{"formula": "PaRuSiP7", "sg": "P-3", "xc": "r2SCAN", "calculated density [g/cc]": 5.30, "energy above the lowest-energy combination of other phases [meV/atom]": 180, "cohesive energy of the solid [eV per atom]": 4.57}
{"formula": "Be2GaC", "sg": "P-3m1", "xc": "r2SCAN, from the Fermi surface", "average plasma frequency [eV]": 7.16}